DFT results

Zn3Ta (P6_3/mmc), (0001) surface, 11.1 Å film
functional: r²SCAN+SOC
remark: doubtful: it includes the strain energy of another functional's geometry
specific surface energy: 1.91 J/m2

TaNb2Si2 (P4/mbm), (100) surface, 13.4 Å film
functional: r2SCAN meta-GGA
WF: 4.29 eV

Al5P3Sb2 (Imm2)
functional: DD-r²SCANH
calculated largest spacing between adjacent energy levels near the Fermi level: 1.597 eV
calculated gap between the highest occupied and lowest unoccupied levels: 1.597 eV

OsLaRa2O6 (Fm-3m), (110) surface, 12.2 Å film
functional: HSE06 hybrid DFT
remark: not the ground state; doubtful: it includes the strain energy of another functional's geometry
specific surface energy: 1.18 J/m2

In6NP3As2 (Cm)
functional: GGA-PBEsol
unit cell dimension a: 15.19 angstrom
cell parameter along the b axis: 4.096 angstrom
lattice constant c: 9.760 angstrom
conventional unit cell angle β: 105.8 deg

GaCsP (Immm), (100) surface, 3.8 Å film
functional: GGA-PBEsol
specific surface energy: 0.51 J/m2

In3PdIr2Mg3 (P-62m), (10-10) surface, 13.3 Å film
functional: GGA-PBEsol
specific surface energy: 1.39 J/m2

ThBaP2O8 (C2/c), neutral O-site vacancy (VO) (site 1 of 4), 48-atom cell, from the pure elements
functional: GGA-PBEsol
defect formation energy: 4.64 eV

WMoSe2Te2 (Cm), sheet, 3 layers
functional: rVV10
calculated Eg: 0.83 eV

TaHf2C2N (P3m1), (11-20) surface, 9.6 Å film
functional: GGA-PBEsol
WF: 3.53 eV

LaAg3Zn2 (P6/mmm)
functional: HSE06 hybrid DFT
density of states N(E) averaged over approximately EF ± 0.4 eV: 0.469 states/eV per atom

Sn2MnY6 (P-62m), (10-10) surface, 20.9 Å film
functional: HSE06 hybrid DFT
WF: 3.08 eV

Sc5TeSe5 (P-1), neutral Se vacancy (site 1 of 3), 33-atom cell
functional: HSE06 hybrid DFT
density of states N(E) averaged over approximately EF ± 0.4 eV: 0.429 states/eV per atom

potassium hexafluoroiridate(V) (R-3m), (11-20) surface, 7.6 Å film
functional: HISS
ionization energy: 9.65 eV

Pd2AsTe (P-6m2), (11-20) surface, 4.0 Å film
functional: PET-MAD-S 1.6 (machine-learned potential)
specific surface energy: 0.49 J/m2

InGaSbAlAs4 (I-4)
functional: LAK
remark: doubtful: it includes the strain energy of another functional's geometry
mixing energy relative to InGa2AlAs4 and InSb2AlAs4 in the I-4 structure: 49.31 meV per atom